{"formula": "CaBeTiPb2", "sg": "P4/nmm", "xc": "r²SCAN+rVV10", "net moment [μB/atom]": 0.4}
{"formula": "cubic Fe", "sg": "Im-3m, no. 229", "case": "spins ferromagnetic", "measured": "Fe (Im-3m): saturation moment per atom 2.22 μB (bulk)", "xc": "rSCAN", "net moment [μB/atom]": 2.6}
{"formula": "RuTiAl2", "sg": "Fm-3m", "case": "on the lattice of RuNiAl2", "xc": "DFT-PBE", "net moment [μB/atom]": 0.1}
{"formula": "tetragonal TiNbO4", "sg": "I-4m2, no. 119", "case": "+1.6% uniaxial strain along [110], other dimensions held", "xc": "DFT (r2SCAN)", "net moment [μB/atom]": 0.1}